Simulation summary

r²SCAN predicts that Pt8Ag3PdGe4 in Cm has a mean interatomic distance between palladium and its 13 nearest neighbouring atoms of 2.879 Å and a mean interatomic distance between silver and its 13 nearest neighbouring atoms of 2.910 Å.
r²SCAN gives Ti5Ni3Pd3Al in Imm2 a mean interatomic distance between palladium and its 13 nearest neighbouring atoms of 2.770 Å.
GGA-PBEsol gives Co2PdPt in P-1 a mean interatomic distance between palladium and its 13 nearest neighbouring atoms of 2.689 Å.